When a Zn atom (bonded to 5 O at 1.92 to 2.44 Å) in InGaZnO4 in the amorphous state (defect-free, quenched sample 7) is calculated with LAK on r²SCAN geometries (remark: such values missed their lab check; a learned potential made the glass), the ⁶⁷Zn NMR quadrupolar coupling parameter C_Q is -28.1 MHz.